At the r²SCAN+U shifted to the HSE06 gap level, rhombohedral Mg₂ScUO₆ in R3 shows a refractive index at long wavelengths of 1.97, an electronic permittivity of 3.88, a refractive index at 589 nm of 2.01, a birefringence at long wavelengths of 0.005, a birefringence at 589 nm of 0.004 and a Abbe number of 35.

According to r2SCAN meta-GGA, K3Np(PO4)2 in P21/m has a hole mass (along b) of 19 m_e.

At the r2SCAN meta-GGA level, monoclinic W₅Mo in C2/m shows a reflectance (450 nm) of 52 %, a reflectance (550 nm) of 56 %, a reflectance (633 nm) of 55 % and a reflectance (650 nm) of 55 %.

At the r²SCAN+U+rVV10 level, trigonal Rb₃NaMn₂Br₈ in P3̄m1 shows an electron density of states mass of 0.46 m_e, an effective density of conduction states at 300 K of 7.8e+18 per cm³, a distance to the next conduction band of its spin of 0.35 eV, a hole mass of 2.5 m_e, a hole density of states mass of 5.3 m_e and an effective density of valence states at 300 K of 3e+20 per cm³.